DFT results

Within HSE06, the arsenic–vacancy pair (E center) in Ge (germanium) is found to have a (0/-1) acceptor level above the valence band of 0.16 eV, a (0/-1) acceptor level below the conduction band of 0.59 eV, a (-1/-2) double acceptor level above the valence band of 0.39 eV, a (-1/-2) double acceptor level below the conduction band of 0.36 eV, a (-2/-3) triple acceptor level above the valence band of 0.59 eV and a (-2/-3) triple acceptor level below the conduction band of 0.16 eV. A copper divacancy in cuprite (copper(I) oxide) was studied in HSE06 (remark: the host may rearrange around v_Cu–v_Cu(-1)), where its (0/-1) acceptor level above the valence band equals 0.21 eV, its (0/-1) acceptor level below the conduction band equals 1.82 eV, its (-1/-2) double acceptor level above the valence band equals 1.02 eV and its (-1/-2) double acceptor level below the conduction band equals 1.01 eV. A (010) slab of α-calcium metasilicate (space group #15) (outermost layer Ca$_4$Si$_2$O$_{10}$, subsurface 2 Si, from the bulk band edges) was studied in r2SCAN, where its E$_{vac}$ − E$_{CBM}$ equals 1.34 eV. Within r2SCAN with HSE06 band edges, a mercury antisite on the selenium site in HgBeSe$_2$ (space group #33) (site 4a at 0.11 0.15 0.6, in the growth that favours it most) is found to have a formation energy at the VBM for charge state +2 of -0.34 eV, a formation energy at the VBM for charge state 0 of 2.36 eV, a formation energy at the VBM for charge state -1 of 4.26 eV, a formation energy at the VBM for charge state -2 of 6.24 eV and a formation energy at the VBM for charge state -3 of 8.91 eV. Within r2SCAN, a (101) slab of Ba$_2$NbO$_4$ (space group #139) (outermost layer a half-occupied layer of O, subsurface Ba) is found to have a work function φ of 2.18 eV. Aluminum-site hafnium next to a vacant aluminum site in θ-aluminum oxide (space group #12) was studied in HSE06, where its complex binding energy for neutral defects (> 0 is attractive) equals 5.11 eV. A (10$\bar{1}$) slab of KCrP$_2$S$_7$ (space group #5) (outermost layer S, subsurface S, P, S, KCrS$_3$, S and P, from the bulk band edges) was studied in r2SCAN, where its E$_{vac}$ − E$_{CBM}$ equals 3.93 eV. Within r2SCAN+rVV10 with HSE06 band edges, lithium at an interstitial site in 1T-hafnium diselenide (space group #164) (in the growth that favours it most) is found to have a formation energy at the VBM for charge state +1 of -1.04 eV and a formation energy at the VBM for charge state 0 of 0.10 eV. Within r2SCAN, the (110) surface of YAgSe2 (space group P-421m) (ending in half a plane of Ag over Se) is found to have a surface energy of 0.62 J m⁻². Migration of the sodium interstitial in tetragonal STO (q = +1) was studied in CCSD(T) embedded in RPA+ (remark: this method missed its lab check), where its migration energy E$_m$ for 3D transport equals 0.96 eV. Within r2SCAN+rVV10, a (110) slab of Cs$_2$Ge$_2$Se$_5$ (space group #15) (outermost layer Cs, subsurface Se and 2 Se) is found to have a mean in-plane tensile surface stress of 0.1 N/m. Within r2SCAN with HSE06 band edges, S on O's site in In3PO4 (space group P63) (site 2b at 1/3 2/3 0.19, in the growth that favours it most) (remark: further charges may be stable) is found to have a defect formation energy with E$_F$ halfway between the VBM and CBM of 1.16 eV.